Computed values

formula  symmetry  theory  average volume per atom [Å³/atom]
Cd4SeTe3  Amm2  Stillinger-Weber (force field)  32.3